Simulation summary

formula & theory & remark & shortest adsorbate-to-substrate Sc–Al bond distance [Å] & minimum Sc-Sc bond length between adsorbate and surface [Å] & shortest adsorbate-to-substrate C–Al bond distance [Å] & shortest adsorbate-to-substrate C–Sc bond distance [Å] & shortest adsorbate-to-substrate H–Sc bond distance [Å] & longest scandium-carbon bond length in the adsorbate [Å] \\
\hline
Sc(C2H5)Cp2 adsorbed on Al/Sc-terminated Al3Sc(111) & rev-vdW-DF2 & some starts fell apart, so it may be short-lived & 3.18 & 3.66 & 2.15 & 2.75 & 2.17 & 2.70 \\